First-principles data

We ran transition-state theory on optB88-vdW//r2SCAN+rVV10 on the reaction [C6H6N]* + Ru(tmm)(CO)3 → [C6H6N]Ru(tmm)(CO)2* + CO (Ru(tmm)(CO)3 = tricarbonyl(trimethylenemethane)ruthenium) at a full inhibitor layer of aniline (bound by aniline → C6H6N* + H*; 1.4 per nm²), less one molecule per cell, on dried a-SiO2 substrate with strained Si exposed at the surface and free OH at 1.4 groups/nm² (1.45 nm² slab cell, gas phase at 10 Pa) (remark: not checked against measurements; an unconfirmed saddle; one patch of a glass that a learned potential made; the slab has a lower form; with estimated vibrations) and found that its log10 of the first-order rate constant for reaction of the adsorbed species, in s⁻¹, at 250 °C is -6.8.

When the reaction N-H* + CoCp(CO)2 → N-Co(CO)2* + CpH (CoCp(CO)2 = dicarbonyl(cyclopentadienyl)cobalt) on amorphous Si3N4 surface with 4.3 NH2 nm⁻² and 4.3 NH nm⁻² (1.16 nm² slab cell, gas phase at 10 Pa) is calculated with transition-state theory on rev-vdW-DF2//r2SCAN+rVV10 (remark: this method missed its lab check on sticking probabilities; its edge-sharing tetrahedra may be unusually reactive; one patch of a glass that a learned potential made; the slab has a lower form; with estimated vibrations), the log10 of the first-order rate constant for reaction of the adsorbed species, in s⁻¹, at 250 °C is -5.0.

When the reaction SiMe3(NEt2) → SiMe3* + NEt2* (SiMe3(NEt2) = (diethylamino)trimethylsilane) on amorphous Al2O3 with 7.2 OH per nm² (1.11 nm² cell, gas at 10 Pa) is calculated with transition-state theory on ωB97M-V//r2SCAN+rVV10 (remark: r2SCAN+rVV10 missed its lab check on sticking probabilities; one patch of a glass that a learned potential made; the slab has a lower form; with estimated vibrations), the log10 of the first-order rate constant for reaction of the adsorbed species, in s⁻¹, at 250 °C is -3.7.